{"formula": "TlF3", "sg": "Pnma", "case": "(100) surface, slab thickness = 8.8 Å", "xc": "DFT-r2SCAN", "surface energy [J/m²]": 0.90}
{"formula": "HgZnTe2", "sg": "I-42d", "xc": "DFT-HSE06", "calculated Eg [eV]": 0.96}
{"formula": "MnTa2S6", "sg": "C2/m", "case": "2D form, layer number N = 1", "xc": "rVV10", "ΔEf [eV/atom]": -0.92}
{"formula": "Pt5Al", "sg": "P-62m", "xc": "DFT-r2SCAN", "a [angstrom]": 4.801, "cell parameter along the c axis [angstrom]": 4.521, "ρ [g cm⁻³]": 18.45, "average nearest-neighbor distance [angstrom]": 2.769, "shortest interatomic distance [angstrom]": 2.769}
{"formula": "InGaSb2", "sg": "Pmc21", "case": "(110) surface, slab thickness = 7.7 Å", "xc": "DFT-PBEsol", "surface energy [J/m²]": 0.41}
{"formula": "Mg2Cd4Se3Te3", "sg": "Cm", "case": "neutral Mg vacancy (next to 3 Se and 1 Te), 36-atom cell, from the pure elements", "xc": "AM05", "remark": "doubtful: it includes the strain energy of another functional's geometry", "formation enthalpy [eV]": 4.00}
{"formula": "Ba2MgAu6Al", "sg": "R-3m", "case": "(11-20) surface, slab thickness = 10.3 Å", "xc": "EV93", "work function φ [eV]": 3.40}
{"formula": "half-Heusler MgCuSb", "sg": "F-43m", "case": "(110) surface, 6.5 Å film", "xc": "DFT-PBEsol", "work function φ [eV]": 4.31}
{"formula": "YSc3Al2N6", "sg": "C2/m", "case": "neutral V_N (next to 2 Al and 4 Sc), relative to the pure elements, supercell of 36 atoms", "xc": "DFT-PBEsol", "formation enthalpy [eV]": 3.37}
{"formula": "Ca4Ag2Ga", "sg": "R-3m", "xc": "MACE-MPA-0 (machine-learned potential)", "B0 [GPa]": 28}
{"formula": "MgZr2Al", "sg": "P4/mmm", "xc": "DFT-HSE06", "density of states within about 0.4 eV of the Fermi energy [states/eV per atom]": 0.611}
{"formula": "Heusler NbCo2Al", "sg": "Fm-3m", "case": "Hg substituting for Al, 1 in 8", "xc": "PBEsol+DMFT", "largest persistent d-electron local moment in the paramagnet [Bohr magnetons]": 0.554, "highest instantaneous on-site magnetic moment of the d electrons [Bohr magnetons]": 1.714}
{"formula": "MgInAlTe4", "sg": "I-4", "case": "Pb substituting for In, 1 in 5", "xc": "DFT-r2SCAN", "substitutional energy [eV]": 1.14}
{"formula": "Au2Sn", "sg": "I4/mmm", "case": "(101) surface, slab thickness = 13.6 Å", "xc": "DFT-r2SCAN", "calculated Eg [eV]": 0.00}
{"formula": "Heusler Co2MnGa", "sg": "Fm-3m", "case": "(110) surface, slab thickness = 6.0 Å", "xc": "DFT-r2SCAN", "work function φ [eV]": 4.72}
{"formula": "ZrTi3Co2Ge2", "sg": "Pm", "xc": "PET-OMat-S (machine-learned potential)", "Hill shear modulus [GPa]": 66.39, "VRH Young's modulus [GPa]": 172.0, "ω_max(Γ) of the simulation cell [1/cm]": 279.8, "Poisson's ratio (Hill)": 0.295, "longitudinal sound velocity vl (polycrystalline) [km s⁻¹]": 5.894, "aggregate shear-wave velocity VS [km s⁻¹]": 3.176}